Computed values

formula, case, functional, remark, "ΔE_seg, 5th atomic layer → threefold outermost-layer site (< 0 if favourable) [eV]", segregation energy E_seg in the third atomic layer relative to the fifth (negative if favourable) [eV]
H-covered (0001) surface of GaN, "neutral Ca atom on Ga's site, 75% H coverage of the top-layer atoms, lateral cell area 1.05 nm²", HSE06-D3(BJ)//r2SCAN+rVV10, r2SCAN+rVV10 missed its lab check; includes a rearrangement of the surface; its electronic state is in doubt; may include the trapping of the dopant's carrier; the polar slab has an unscreened field, -1.84, -0.54